With GGA-PBEsol, we obtain for ordered NiIn0.5Al1.5 in Fmm2 a volume per atom of 14.8 Å³/atom.

Calculations on MoO12Re3 in P4/mmm with GGA-PBE (remark: doubtful) yield a density of states within about 0.4 eV of the Fermi energy of 0.203 states/eV per atom.

With HSE06@PBE, we obtain for BaIPSr in R3m a computed band-gap energy of 2.14 eV.

With SevenNet-l3i5 (machine-learned potential), we obtain for Ca2In2O5 in Pmm2 a Debye temperature Θ_D from the average sound velocity of 355.9 K.